First-principles data

With r2SCAN on r2SCAN+rVV10 geometries, we obtain for a surface O atom (bonded to W of the adsorbate; 2.3 Å above the adsorbate-free surface's top heavy atom) beside the adsorbed product of the step WF5* → WF4* + F* (earlier: WF6 dissociates at its bond to F) on pristine (-111) facet of m-ZrO2 (coverage 0.75 per nm²) (remark: the product may have lower forms) a ground-state q_Bader(O) of -0.75 e and an O Bader charge (core-hole state, incl. hole charge) of -0.47 e.
Calculations on the ligand transfer O* + GeF4 → O-GeF3* + F*, which hands F to a top Hf atom (originally bonded to 6 O) on m-HfO2(-111), clean surface (1.31 nm² cell) with HSE06-D3(BJ)//r2SCAN+rVV10 (remark: not checked against measurements; a higher saddle may lie on the way; the saddle covers only a later part of the step) yield an E_a from the adsorbed state of 0.05 eV, a transition-state energy vs. reactants at infinite separation of -2.62 eV and an overall barrier height, max(E_j − E_i) for state j after state i of 0.05 eV.
With r2SCAN, we obtain for Ru2Al3 (I4/mmm) (Os2Al3-type structure, in tension along [110], other stresses relaxed) a Cauchy stress at 1% tensile strain of 3.17 GPa, a Cauchy stress at 2.5% tensile strain of 7.64 GPa, a Cauchy stress at 5% tensile strain of 14.3 GPa and a Cauchy stress at 7.5% tensile strain of 19.9 GPa.
Calculations on the point defect Ag_i in ordered Mg0.75Cd0.25Te (P-43m) (an ordered alloy, with the pure elements as reservoirs) with rev-vdW-DF2 with HSE06 band edges (remark: a lower state may be missing; not checked against measurements) yield an E_form (E_F at midgap) of 0.80 eV and a preferred defect charge q with the electron chemical potential at mid-gap of 1 e.
Calculations on the reaction TaCpN* + H* → TaN* + CpH* on N-terminated ε-TaN(10-11) with optB88-vdW//rev-vdW-DF2 (remark: this method puts whole depositions too far uphill) yield a ΔE_rxn (species adsorbed separately) of 1.31 eV.
With LC-ωPBE-D3(BJ)/SMD//B3LYP-D4, we obtain for aqueous cleavage of the Si-P bond in Si(OH)3-PH2 (cluster model of phosphorus-doped silicon) by OH⁻ (3 further explicit waters, etchant at 1 mol/L, associative path) (remark: this method missed its lab check; in ωB97M-V/SMD it lies below a neighboring minimum, so is no barrier from that side) a ΔG of TS2 vs. separated reactants (Si–P cleavage, 25 °C) of 20.1 kJ/mol.
With RPBE + harmonic transition-state theory on rescaled r2SCAN geometries and vibrations, we obtain for B migration by the interstitial mechanism in Ti2AlN (P63/mmc) (in the fastest direction, within the (001) plane) (remark: not checked against measurements) a log10 diffusivity (m²/s, T = 100 °C) of -19.4, a log10 diffusivity (m²/s, T = 400 °C) of -13.7, a log10 diffusivity (m²/s, T = 800 °C) of -11.1, a diffusion activation energy Q (from the slope of the Arrhenius plot at 400 °C) of 0.95 eV and a common logarithm of the diffusion frequency factor D₀ in m²/s at 400 °C of -6.6.
Calculations on a surface Ru atom (bonded to 9 Ru, and to Hf of the adsorbate; 0.1 Å below the adsorbate-free surface's top heavy atom) beside intact adsorbed Hf(OEt)4 on bare (0001)-oriented ruthenium surface (coverage 0.63 per nm²) with r2SCAN on r2SCAN+rVV10 geometries yield a ground-state q_Bader(Ru) of -0.38 e and a Ru Bader charge (core-hole state, incl. hole charge) of -0.64 e.
With r2SCAN+rVV10, we obtain for a single Cr adatom at a close-packed step of Ni(100) (remark: this method missed its lab check on metal adatoms) an adsorption energy at the base of the step, with respect to an isolated atom (negative means binding) of -3.425 eV.
Calculations on one impact of a neutral 35 eV Ar atom on clean (111)-oriented copper surface (incident along the normal, on a line that passes 0.71 Å from Cu at the top and 1.90 Å from Cu at the top, slab at 0 K, depths below the host's highest atom, negative above it) with r2SCAN molecular dynamics (remark: one trajectory, not a mean) yield an E_k(slab) after 536.9 fs of 5.46 eV.
With LAK on r2SCAN geometries, we obtain for an O atom (of a hydroxyl; neighbours Ga at 1.95 Å (which has 5 O), In at 2.18 Å (6 O), In at 2.51 Å (5 O); H at 0.982 Å; 0.98 Å from the defect) at interstitial H (charge -1; as a hydroxyl; nearest metals Ga at 2.5 Å, In at 2.6 Å, In at 2.7 Å, In at 3.0 Å and In at 3.2 Å) in amorphous In-Ga-Zn oxide (In:Ga:Zn = 2:3:1) (remark: such values missed their lab check; a learned potential made the glass; it may ionize in a larger cell; metals trap two of the electrons, and in HSE06 such forms are almost never as stable as charge +1; the sign means little, as η is near 1) a ¹⁷O quadrupole coupling constant (C_Q) of -5.99 MHz and an asymmetry η_Q of the quadrupole coupling tensor of 0.96.
With HSE06 on r2SCAN+rVV10 geometries, we obtain for antipolar o-ZrO2 (Pbca) with 6.25% Lu cation substitution compensated by 1.56% vacancies on the O sublattice (clamped to the polar phase's (111) plane at -2% biaxial strain, in its own lowest orientation, one quasi-random Zr30Lu2O63 cell) (remark: not checked against measurements) a relative energy (polar Pca2_1 film = 0) of -5.7 meV per formula unit.
With r2SCAN, we obtain for an O atom (bonded to 1 In, 1 Ga and 2 Zn; 2.77 Å from the defect) at an O vacancy holding two H (charge 0; as two H on metals; the missing O was bonded to 1 Ga and 2 Zn; nearest metals Ga at 1.9 Å, Zn at 1.9 Å, Zn at 2.1 Å, Zn at 3.1 Å and Ga at 3.3 Å) in amorphous In-Ga-Zn oxide (In:Ga:Zn = 1:1:2) (remark: such values missed their lab check; a learned potential made the glass) a ¹⁷O quadrupole coupling constant (C_Q) of -2.68 MHz and an asymmetry η_Q of the quadrupole coupling tensor of 0.39.
With PBEsol on r2SCAN+rVV10 geometries, we obtain for a free-standing (100) film of 6 cation layers cut from polar orthorhombic (Pca21) Hf0.5Zr0.5O2 (polar axis c, Hf and Zr in alternate planes, 1×2 cell, bare, doped with 2 Ga for Hf and 1 O vacancy per 51 Å² cell, dopants in the second cation layer at the face with the lower vacuum level before doping) (remark: not checked against measurements; the doped film is only metastable) a solution energy per Ga from beta-Ga2O3, precipitating monoclinic HfO2 of 0.426 eV per Ga and a vacuum-level offset relative to its undoped value (high-E_vac face minus low-E_vac face, labelled prior to doping) of -0.04 eV.
Calculations on an In atom (with a share of the trapped electrons; neighbours O at 2.14, 2.23, 2.35 and 2.62 Å; nearest metal Zn at 2.90 Å; 4.02 Å from the defect) at interstitial H (charge -1; as a hydroxyl; nearest metals Zn at 2.4 Å, Ga at 2.5 Å, In at 2.6 Å, Zn at 2.7 Å and Zn at 2.7 Å) in amorphous In-Ga-Zn oxide (In:Ga:Zn = 1:4:1) with LAK on r2SCAN geometries (remark: such values missed their lab check, which had only other elements; a learned potential made the glass; it may ionize in a larger cell; metals trap two of the electrons, and in HSE06 such forms are almost never as stable as charge +1) yield a ¹¹⁵In NQCC (C_Q) of -319 MHz and an asymmetry η_Q of the quadrupole coupling tensor of 0.60.
Calculations on the reaction Ir(MeCp)(cod)* → Ir(cyclo[CCH2CH2CHCHCH2CH2CH])(MeCp)* + H* on Ir(111) precovered with 3.7 N per nm² (1.61 nm² cell, cod: 1,5-cyclooctadiene) with r2SCAN+rVV10//rev-vdW-DF2 (remark: the same calculation in rev-vdW-DF2 missed its lab check on clean surfaces' barriers) yield an activation barrier relative to the adsorbed reactant of 0.60 eV.
With optB88-vdW on rev-vdW-DF2 geometries, we obtain for an ordered monolayer of the thiol C11H24OS (R-SH → RS* + ½ H2, R = 11-hydroxyundecyl) on clean (110) facet of RuAl (5.32 molecules per nm², 2 per cell) (remark: not checked against measurements; r2SCAN+rVV10's magnetism here may be an artefact) a reaction energy per molecule relative to the uncoated surface and gas-phase molecules (negative = favorable) of -3.35 eV.
With DD-r2SCAN, we obtain for the In_Si-C_i complex in silicon (net spin 1 μB at charge 0 and 0 μB at charge -1) (remark: such values missed their lab check) a vertical emission energy for radiative capture of an electron by the defect in charge state 0 of 0.39 eV, a vertical optical ionization energy, electron to the conduction band, initial charge state -1 of 0.58 eV, an E_em^vert (h⁺ capture, initial q = -1) of 0.56 eV and a vertical photoionisation energy for hole release from charge state 0 of 0.76 eV.
With rev-vdW-DF2, we obtain for Al-terminated NiAl(100) with one Ni atom 4.3 Å below the surface replaced by Sc a vertical offset of Sc above the highest atoms of the clean substrate of -4.11 Å, a Sc displacement from the ideal lattice site of 0.19 Å, a minimum Sc–Ni interatomic distance of 2.59 Å, a minimum Sc–Al interatomic distance of 2.71 Å, a Bader effective charge of Sc of 1.15 e and a maximum host-atom displacement Δr_max of 0.40 Å.
Calculations on an O atom (bonded to 3 Ga; 2.40 Å from the defect) at an O vacancy with one H 2.3 Å away (charge -1; as H on metal; the missing O was bonded to 2 In and 2 Ga; the metals nearest to the vacant site are In at 1.8 Å, Ga at 2.2 Å, In at 2.4 Å, Ga at 2.4 Å and In at 2.8 Å) in amorphous In-Ga-Zn oxide (In:Ga:Zn = 3:2:1) with r2SCAN (remark: not checked against measurements; a learned potential made the glass; metals trap two of the electrons, and in HSE06 such forms are almost never as stable as charge +1; without the cell's charged background, about 0.2 eV higher per unit of positive charge; with the core hole its sign may differ) yield an initial-state ΔBE(O 1s) vs. the O mean in the defect-free film of 0.51 eV and an initial-state O 1s core-level binding energy shift relative to the same atom in the defect-free structure of 0.30 eV.
Calculations on a loss peak (mostly the umbrella of CH3 bonded to Si) in the infrared difference spectrum (after less before, reacting groups only, field normal to the surface, 20 cm-1 line width) of the step O-SiMe3* + MoO2Cl2 → O-MoO2Cl* + SiMe3Cl (earlier: SiMe3(NMe2) binds at O-H and loses NMe2 as HNMe2) on α-cristobalite SiO2(101) with 4.9 single silanols per nm² (1.6 nm² cell) with r2SCAN+rVV10 (remark: such values missed their lab check in r2SCAN+rVV10; the product may have lower forms) yield a harmonic frequency of 1275 1/cm.
With HSE06, we obtain for La on Hf's site next to a vacancy of O in HfZrO4 (Pc) (polar orthorhombic phase, Hf and Zr in alternate (001) planes, charge -2, spin 1/2, on the O site with 2 Hf and 1 Zr at a mean 2.11 Å, about C1 symmetry) a combined contribution of all hafnium atoms to the net spin magnetisation of 0.14 electrons, a combined contribution of all lanthanum atoms to the net spin magnetisation of 0.11 electrons, a combined contribution of all oxygen atoms to the net spin magnetisation of 0.36 electrons and a combined contribution of all zirconium atoms to the net spin magnetisation of 0.38 electrons.
Calculations on the gas-phase dissociative ionization e⁻ + LaCp2(SH) → LaCp2⁺ + SH + 2 e⁻ with B2GP-PLYP-D3(BJ)//ωB97X-D3(BJ) (remark: not checked against measurements) yield a reaction threshold energy from thermochemistry at 0 K of 8.71 eV.
With r2SCAN on r2SCAN+rVV10 geometries, we obtain for the reaction B-O + CH3OH → B-OCH3 + H-O of one molecule with one B-O bond in B/P co-doped amorphous silica (3 B and 2 P per 14 Si, Si28B6P4O75 supercell) (mean over 3 typical bonds) (remark: barely checked against measurements; the glass is a bond-switching model; probably about 0.2 eV too low, to judge by coupled cluster on molecules; at some sites the attacked bond doesn't fully break; at some sites the energy may include a settling of the glass) a ΔE‡ (relative to the separated gas molecule and glass) of 1.61 eV.